Simulation summary

When Ca8CuGa2 (C2/m) is calculated with DFT-r2SCAN, the average net Bader charge per Ca atom is 1.15 e, the average net Bader charge per Cu atom is -3.18 e and the average net Bader charge per Ga atom is -3.03 e. We ran DFT-r2SCAN on Cu3SiS4 (Pmn21, No. 31) and found that its average net Bader charge per Cu atom is 0.60 e, its average net Bader charge per Si atom is 2.61 e and its average net Bader charge per S atom is -1.10 e.